potassium hexachlorotantalate(V) (#15) by r2SCAN+rVV10 => magnetic moment per atom 0.0 μ_B/atom
Zr6ZnBi2 (P-62m) by DFT (r2SCAN) => electron-phonon resistivity at 300 K 44 μΩ-cm
MnMoO$_6$Sr$_2$ (#14) by Boltzmann equation in r2SCAN+U (remark: without scattering by spins) => lattice thermal conductivity anisotropy κ$_{max}$/κ$_{min}$ at 300 K (r2SCAN+U) 1.13, lattice thermal conductivity along the least conductive direction at 300 K (r2SCAN+U) 2.35 W m⁻¹ K⁻¹, directionally averaged κ$_L$ at 300 K (BTE, r2SCAN+U) 2.47 W m⁻¹ K⁻¹
Bi$_2$CaMg$_2$ (#164) by phonons at Γ and the response to a field (r2SCAN) => static relative permittivity supplied to AMSET 17.1, effective PO phonon energy ħω_PO 24 meV